Crystal; Symmetry; Theory; Remark; Energy of mixing from K2CdGeSe4 and K2CdGeS4 in the I-42m structure [meV/atom]
K2CdGeSe2S2; C2, #5; B3LYP; doubtful: it includes the strain energy of another functional's geometry; 4.113
K2CdGeSeS3; Cm; PBEsol+D3(BJ); doubtful: it includes the strain energy of another functional's geometry; 4.089